With r2SCAN, we obtain for F6HgK2Sr (P2_1/c, no. 14) a calculated density of 4.43 g/cc and a cohesive energy of 3.83 eV per atom.

Calculations on ScSn2Sr2 (Cmcm, no. 63) with r2SCAN yield a volume per atom of 33 A^3/atom.

With r²SCAN+rVV10, we obtain for thorium(IV) nitride (Th3N4) (R-3m, no. 166) a net magnetic moment μ of 0.0 μB/atom.

With PBE hop and exchange barriers with kinetic Monte Carlo, we obtain for Pd deposited on Rh(100) at 340 K and 0.001 ML/s a fraction exchanged into the seed of 0.0 %.